First-principles data

N12 gives Cr<sub>2</sub>Pd<sub>3</sub>Pt<sub>3</sub> (Fmmm) (ferromagnetic) a magnetic moment of 0.65 μB per atom.
PBEsol+SOC gives super-tetragonal BiFeO<sub>3</sub> a magnetic moment of 0.00 μB per atom. Experiment gives BiFeO3 (perovskite) a saturation moment per atom of 0.01 μB (in a saturating field, 5 K, weak ferromagnetism of canted antiferromagnet, epitaxial film, SQUID magnetometry).
hybrid DFT (HSE06) gives NpCl3 (P63/m) (+1.5% uniaxial strain along [0001]) a magnetic moment of 1.00 μB per atom.
hybrid DFT (HSE06) gives CaFeO<sub>6</sub>SnSr (F-43m) a magnetic moment of 0.40 μB per atom.
HISS predicts that Co<sub>6</sub>IrNi<sub>5</sub> (Cmmm) ([001] axis strained uniaxially by +3%) (remark: doubtful: the run may have ended in a false, metastable or unconverged electronic or spin state) has a magnetic moment of 1.37 μB per atom.
vdW-DF2 gives Cd<sub>2</sub>Cu<sub>4</sub>MgMn (P4/mmm) a magnetic moment of 0.00 μB per atom.
DFT (r2SCAN) predicts that Ag<sub>3</sub>Ti<sub>2</sub> (I4/mmm) (under 5 GPa) has a magnetic moment of 0.43 μB per atom.
GAM gives CaFeOSe (P21) a magnetic moment of 0.00 μB per atom.
DFT (r2SCAN) predicts that V3Si5C8 (P3m1) (on the lattice of Ta3Si5C8) has a magnetic moment of 0.19 μB per atom.
DFT (r2SCAN) gives As<sub>2</sub>CuO<sub>6</sub>Pt (R3) a magnetic moment of 0.10 μB per atom.
DFT (LDA) predicts that B<sub>2</sub>Fe<sub>2</sub>Hf (I4/mmm) has a magnetic moment of 0.00 μB per atom.
DFT (r2SCAN) gives Fe<sub>12</sub>NiPd<sub>3</sub> (Pm-3m) (with the lattice vectors of Fe<sub>12</sub>Co<sub>3</sub>Ni) a magnetic moment of 2.26 μB per atom.
DFT (LDA) gives FePt2Ga (P4/mmm) a magnetic moment of 0.77 μB per atom.
DFT (r2SCAN) predicts that BiCaFe<sub>2</sub>O<sub>6</sub> (R3) (ferromagnetic) has a magnetic moment of 0.90 μB per atom.
DFT (PBEsol) gives NpSi<sub>3</sub> (P4/mmm) (+2.4% equibiaxial strain in (001)) a magnetic moment of 0.00 μB per atom.
hybrid DFT (HSE06) gives FeGe<sub>3</sub>Ir<sub>4</sub>La<sub>2</sub> (P-4m2) (remark: not the ground state) a magnetic moment of 0.29 μB per atom.
DFT (PBEsol) predicts that ordered Hf<sub>2</sub>Fe<sub>2</sub>CuRhAl<sub>0.5</sub>In<sub>1.5</sub> (Fmm2) (-1% equibiaxial strain in (001)) has a magnetic moment of 0.00 μB per atom.
rev-vdW-DF2 gives PtS<sub>2</sub>Te<sub>2</sub>V (P2/m) a magnetic moment of 0.25 μB per atom.
v2-sregTM gives CrMn<sub>2</sub>MoRh<sub>12</sub> (I4/mmm) a magnetic moment of 0.50 μB per atom.
DFT (LDA) gives Co5Ga3 (Cmmm) a magnetic moment of 0.38 μB per atom.
r²SCAN+rVV10 predicts that InMnOSe (P4/nmm) has a magnetic moment of 0.97 μB per atom.
DFT (PBEsol) gives Fe<sub>3</sub>Ni<sub>2</sub>Pd<sub>2</sub>Pt (Amm2) (-0.5% equibiaxial strain in (010)) a magnetic moment of 1.35 μB per atom.
DFT (PBEsol) gives Ni<sub>7</sub>Rh<sub>3</sub> (C2/m) (remark: doubtful) a magnetic moment of 0.60 μB per atom.
DFT (PBEsol) predicts that BaIrK<sub>2</sub>O<sub>4</sub> (I-4m2) (-2% equibiaxial strain in (001)) has a magnetic moment of 0.00 μB per atom.
hybrid DFT (HSE06) predicts that MoS<sub>2</sub>Te<sub>2</sub>Ti (P-6m2) (+2.25% equibiaxial strain in (0001)) has a magnetic moment of 0.01 μB per atom.
BEEF-vdW gives BiEu<sub>2</sub>Sb<sub>2</sub> (Immm) ([010] axis strained uniaxially by +1%) a magnetic moment of 2.74 μB per atom.
vdW-DF-C09 gives Mn2Rh3As (P-3m1) a magnetic moment of 1.58 μB per atom.
DFT (r2SCAN) predicts that Au<sub>3</sub>MgMn (P2<sub>1</sub>/m) has a magnetic moment of 0.86 μB per atom.
WC predicts that D03-ordered AlFe<sub>3</sub> (+2% equibiaxial strain in (111)) has a magnetic moment of 1.52 μB per atom. In experiments on unstrained AlFe3 (Fm-3m), the saturation moment per atom is 1.3 μB.
rSCAN gives Y2MnS4 (Fd-3m) (+2% uniaxial strain along [001]) a magnetic moment of 0.71 μB per atom.
DFT (r2SCAN) predicts that PbVS3 (Cmc21) (spins ferromagnetic) has a magnetic moment of 0.20 μB per atom.
hybrid DFT (HSE06) gives Al<sub>2</sub>CoFeIr<sub>2</sub>Ti<sub>2</sub> (P-4m2) a magnetic moment of 0.12 μB per atom.